When reacted SOCl2 (split into Cl2S (with no bond to the surface) and O (on Si)) on (2×1)-reconstructed Si(100) surface with each dimer atom capped by one Cl (coverage = 0.85/nm2) is calculated with r²SCAN on r²SCAN+rVV10 geometries (remark: other products may be lower), the ΔE_vac (adsorbate-covered minus adsorbate-free surface) is 0.09 eV.